{"formula": "AlB2", "sg": "P6/mmm", "xc": "LDA", "mean density of states in a window of roughly ±0.4 eV centred on EF [states/eV per atom]": 0.122, "Voigt–Reuss–Hill shear modulus [GPa]": 129.7, "Young's modulus (Voigt–Reuss–Hill average) [GPa]": 319.1, "elastic stiffness constant C11 [GPa]": 585.3, "elastic stiffness constant C12 [GPa]": 101.9, "elastic stiffness constant C13 [GPa]": 4.42, "experimental value": "Young's modulus = 500 GPa (single crystal, platelets, tensile, in platelet plane)"}
{"formula": "CrAu5", "sg": "Cmmm", "case": "-2.25% biaxial strain in the (001) plane", "xc": "r2SCAN", "mean density of states in a window of roughly ±0.4 eV centred on EF [states/eV per atom]": 0.322, "Γ-point frequency of the computational cell's topmost phonon branch [cm⁻¹]": 190.7, "largest atomic spin magnetic moment [μ_B]": 3.929}
{"formula": "L10 CoFe", "sg": "P4/mmm", "xc": "LDA", "mean density of states in a window of roughly ±0.4 eV centred on EF [states/eV per atom]": 1.851, "largest atomic spin magnetic moment [μ_B]": 1.985, "experimental value": "Fe0.5Co0.5 (B2, Pm-3m): ordered moment = 3 μB (for Fe, ordered alloy, approximate value, polarised neutron diffraction)"}
{"formula": "Ta2Mn", "sg": "I4/mcm", "xc": "r2SCAN", "mean density of states in a window of roughly ±0.4 eV centred on EF [states/eV per atom]": 0.959, "spin polarization near EF [%]": -5.46, "Γ-point frequency of the computational cell's topmost phonon branch [cm⁻¹]": 293.0, "largest atomic spin magnetic moment [μ_B]": 1.997}